monoclinic Ca3ZnGe3 [C2/m, #12]; DFT-r2SCAN; shortest Zn–Ge bond length: 2.56 Å; closest Ge–Ge contact distance: 2.58 Å; shortest Ca–Ge bond length: 3.08 Å